First-principles data

Crystal & Space group & Case & Method & Remark & Surface energy [J/m2] \\
\hline
monoclinic Mg2Cd2Te3Se & C2, no. 5 & (11-1) surface plane & r2SCAN+rVV10 & - & 0.44 \\
Ca2FeIrO6 double perovskite & - & (10-1) surface plane & r2SCAN meta-GGA & may be polar & 1.37 \\
orthorhombic Tl3AsSe4 & Pnma, no. 62 & (011) surface plane & r2SCAN meta-GGA & - & 0.15 \\
rhombohedral InGaAsP & R3m, no. 160 & (01-15) surface plane & r2SCAN meta-GGA & - & 0.78 \\
Cd3BeS4 & I-42m & (110) surface & r2SCAN meta-GGA & - & 0.50 \\
G-phase Ti6Co7Al16 & - & (211) surface plane & r2SCAN meta-GGA & - & 2.14 \\
monoclinic Zn2Sn2Sb3P & C2, no. 5 & (31-1) surface plane & r2SCAN+rVV10 & - & 0.63 \\
trigonal ZrSn2O6 & P-31m, no. 162 & (10-11) surface plane & r2SCAN meta-GGA & - & 1.20 \\
tetragonal Pt2Ge & I4/mmm, no. 139 & (101) surface plane & r2SCAN meta-GGA & - & 1.15 \\
orthorhombic LiYbSb & Pnma, no. 62 & (101) surface plane & r2SCAN+rVV10 & - & 0.96 \\
cubic Co2ZrAl & Fm-3m, no. 225 & (111) surface plane & r2SCAN meta-GGA & - & 2.50 \\
cubic Ba2ZnWO6 & Fm-3m, no. 225 & (111) surface plane & r2SCAN meta-GGA & - & 0.97 \\